Simulation summary

| compound | symmetry | functional | density of states N(E) averaged over approximately EF ± 0.2 eV [states/eV per atom] |
|---|---|---|---|
| tetragonal GeNiPd | #129 | PW91 | 0.165 |